Relaxed structures from a DFT study of the etch step (*N)Si(OH)3 + H2O(g) → *NH + Si(OH)4(g) (H2O breaking the last Si-N back bond, with a neighbouring group of the surface as the proton's relay; once the site has reacted with 2 H2O) on amorphous Si3N4 with 4.3 NH2 and 4.3 NH per nm²

They can include metastable forms, forms that only their symmetry keeps from distorting, and reference structures, such as a clean host or a free molecule. Many lattices were held, and may come from another functional. Learned potentials proposed many of the starting structures, and made any amorphous part.

A slab (33 H, 45 N, 4 O and 31 Si atoms), relaxed in r2SCAN+rVV10 with the first 39 atoms held:
113
Lattice="10.7284 0 0 0.5929 10.8538 0 0 0 25" pbc="T T F"
H 2.188 4.547 6
H 5.754 2.33 6.18
H 10.494 4.261 6.169
H 3.997 7.335 6.398
H 6.981 8.052 6.418
H 3.483 2.948 6.589
H 6.258 10.457 6.727
H 5.228 4.859 6.786
Si 1.007 4.577 6.898
H 1.956 8.568 7.009
H 10.335 1.802 7.179
N 3.734 6.919 7.282
Si 5.192 1.868 7.478
N 3.711 2.662 7.536
N 8.811 6.255 7.483
H 2.967 10.382 7.474
N 5.474 0.144 7.553
H 8.732 0.884 7.606
H 11.187 8.916 7.608
N 0.959 6.191 7.706
Si 7.428 7.49 7.714
N 8.138 0.096 7.828
Si 4.791 5.75 7.882
Si 2.231 7.385 7.867
N 10.335 8.554 8.019
N 1.193 3.546 8.275
Si 10.277 6.88 8.401
N 3.258 10.443 8.433
Si 10.619 2.415 8.501
N 6.178 6.616 8.522
Si 6.697 0.455 8.707
N 6.376 2.136 8.839
Si 2.889 3.427 8.774
Si 9.291 9.658 8.783
Si 8.696 4.95 8.914
N 7.897 8.588 8.904
N 9.094 3.269 8.985
N 3.942 4.813 9.137
N 2.371 7.853 9.543
N 0.524 1.116 9.543
Si 2.248 0.793 9.627
Si 3.487 9.261 9.623
Si 7.489 3.025 9.845
N 9.813 5.958 9.783
N 7.279 4.737 9.9
N 4.976 8.618 9.998
Si 6.639 8.912 10.043
N 2.977 2.3 10.079
Si 6.433 6.199 10.217
N 7.1 10.526 10.34
N 9.643 10.506 10.322
Si 3.921 5.102 10.809
N 3.413 10.548 10.806
Si 10.533 0.237 10.894
N 2.288 5.444 11.105
Si 1.931 7.131 11.075
N 7.047 7.584 11.097
H 0.351 3.697 11.181
N 5.029 6.27 11.25
Si 10.023 5.752 11.449
N 7.729 2.417 11.461
Si 8.416 10.325 11.516
N 4.577 3.798 11.631
Si 4.7 7.929 11.61
N 0.965 9.652 11.621
Si 3.601 2.458 11.709
N 10.331 4.06 11.77
N 11.097 7.051 11.77
H 1.892 5.026 11.938
N 4.721 1.241 12.207
N 10.519 1.367 12.233
N 3.033 7.962 12.164
Si 9.341 2.689 12.292
Si 4.37 10.677 12.259
N 8.947 8.857 12.386
H 4.998 4.078 12.51
N 8.745 6.034 12.544
Si 10.621 8.565 12.458
Si 6.4 1.738 12.552
Si 7.907 7.504 12.56
N 5.272 9.256 12.576
N 7.373 0.374 12.903
N 2.338 2.632 12.931
Si 2.129 9.314 12.873
H 8.508 5.293 13.195
Si 1.253 1.292 13.299
N 2.948 10.76 13.325
H 0.431 4.389 13.353
H 5.754 9.099 13.457
H 3.225 5.844 13.634
H 7.877 10.664 13.738
N 6.144 2.785 13.876
N 8.961 3.137 13.916
N 0.843 8.792 13.9
O 3.514 5.012 14.031
N 7.002 7.608 14.038
H 6.779 3.512 14.162
Si 2.406 3.821 14.206
O 0.9 4.499 14.224
H 6.308 6.884 14.2
H 5.297 2.743 14.423
H 8.412 2.499 14.477
H 9.712 3.546 14.461
H 0.859 8.119 14.663
H 7.599 7.652 14.858
N 0.729 1.356 14.953
H 10.51 1.68 15.104
H 0.414 5.867 15.291
H 0.816 0.432 15.366
O 2.778 3.182 15.65
H 2.182 2.42 15.799
O 10.907 6.63 15.855
H 0.597 6.443 16.7

A slab (29 H, 45 N and 30 Si atoms), relaxed in r2SCAN+rVV10 with the first 39 atoms held:
104
Lattice="10.7284 0 0 0.5929 10.8538 0 0 0 25" pbc="T T F"
H 2.188 4.547 6
H 5.754 2.33 6.18
H 10.494 4.261 6.169
H 3.997 7.335 6.398
H 6.981 8.052 6.418
H 3.483 2.948 6.589
H 6.258 10.457 6.727
H 5.228 4.859 6.786
Si 1.007 4.577 6.898
H 1.956 8.568 7.009
H 10.335 1.802 7.179
N 3.734 6.919 7.282
Si 5.192 1.868 7.478
N 3.711 2.662 7.536
N 8.811 6.255 7.483
H 2.967 10.382 7.474
N 5.474 0.144 7.553
H 8.732 0.884 7.606
H 11.187 8.916 7.608
N 0.959 6.191 7.706
Si 7.428 7.49 7.714
N 8.138 0.096 7.828
Si 4.791 5.75 7.882
Si 2.231 7.385 7.867
N 10.335 8.554 8.019
N 1.193 3.546 8.275
Si 10.277 6.88 8.401
N 3.258 10.443 8.433
Si 10.619 2.415 8.501
N 6.178 6.616 8.522
Si 6.697 0.455 8.707
N 6.376 2.136 8.839
Si 2.889 3.427 8.774
Si 9.291 9.658 8.783
Si 8.696 4.95 8.914
N 7.897 8.588 8.904
N 9.094 3.269 8.985
N 3.942 4.813 9.137
N 2.371 7.853 9.543
Si 2.249 0.794 9.628
N 0.524 1.132 9.573
Si 3.488 9.263 9.629
Si 7.491 3.022 9.841
N 9.817 5.955 9.784
N 7.278 4.734 9.9
N 3.021 2.284 10.036
N 4.978 8.618 10.004
Si 6.642 8.909 10.045
Si 6.44 6.198 10.215
N 7.1 10.526 10.344
N 9.643 10.49 10.324
Si 3.924 5.112 10.817
N 3.406 10.552 10.815
Si 10.521 0.234 10.911
H 0.275 3.667 11.027
Si 1.937 7.136 11.075
N 7.069 7.577 11.088
N 2.297 5.447 11.154
N 5.044 6.271 11.257
N 7.718 2.404 11.455
Si 10.051 5.715 11.452
Si 8.416 10.321 11.52
Si 4.696 7.929 11.615
N 0.96 9.648 11.638
Si 3.597 2.431 11.678
N 4.52 3.81 11.674
N 10.329 4.015 11.705
N 11.103 7.041 11.767
H 2.027 5.178 12.097
N 4.712 1.239 12.226
N 3.033 7.979 12.152
N 10.45 1.312 12.282
Si 9.339 2.689 12.287
Si 4.354 10.673 12.275
Si 10.62 8.547 12.449
N 8.949 8.853 12.402
Si 6.399 1.729 12.539
H 5.043 4.019 12.517
Si 7.926 7.484 12.548
H 1.683 3.335 12.566
N 8.772 6.019 12.551
N 5.275 9.257 12.578
N 2.262 2.523 12.777
N 7.359 0.364 12.91
Si 2.133 9.309 12.878
H 8.549 5.278 13.21
Si 1.216 1.274 13.314
N 2.941 10.744 13.36
H 5.752 9.091 13.459
H 7.839 10.641 13.732
N 6.149 2.83 13.829
N 8.969 3.179 13.911
N 0.843 8.757 13.906
N 7.005 7.583 14.023
H 6.863 3.447 14.185
H 6.353 6.823 14.19
H 8.484 2.456 14.434
H 5.329 2.745 14.41
H 9.849 3.321 14.406
H 0.949 8.032 14.602
H 7.588 7.68 14.847
N 0.624 1.605 14.897
H 10.563 1.028 15.164
H 1.33 1.533 15.62
